Within HSE06, Os on In's site in bixbyite In2O3 [Ia-3] (charge +1, spin 1, on the In site with 6 O at a mean 2.18 Å, about Ci symmetry, nucleus: Os with 6 O at 1.99 to 2.05 Å, part of the defect and with the most spin) is found to have a net unpaired spin inside the atomic Voronoi polyhedron of 1.548 electrons, a s-projected spin magnetization within the atom's PAW sphere of 0.083 electrons, a p-orbital spin population in the atom's PAW sphere of 0.012 electrons, a N_d↑ − N_d↓ in the atom's PAW sphere of 1.544 electrons and a N_f↑ − N_f↓ in the atom's PAW sphere of -0.010 electrons. Within r2SCAN, substitutional Zn (Ni site) at the (011) twin boundary of NiSi in the MnP structure (with 3.01 solute atoms per square nanometre) is found to have a closest Zn-Si approach of 2.46 angstrom, a closest Zn-Ni approach of 2.53 angstrom, a net atomic charge of the Zn solute from Bader analysis of 0.22 e and a change in grain boundary normal expansion with respect to the clean boundary of 0.19 angstrom.